Simulation summary

[optB88-vdW//r²SCAN+rVV10] clean (100) surface of TiN, Mo(CO)6 adsorbed on a full inhibitor layer of butanethiol (bound by BuSH → C4H9S* + ½ H2; 5.6 per nm²), in-plane cell area 1.78 nm² (remark: not checked against measurements; its electronic state is in doubt; the reference layer relaxed to a lower form): non-dissociative adsorption energy (negative if bound) = -0.42 eV